| formula | space group | method | density of states within about 0.4 eV of the Fermi level [states/eV per atom] |
|---|---|---|---|
| ZnCuO₂ | P3m1 | rSCAN | 0.757 |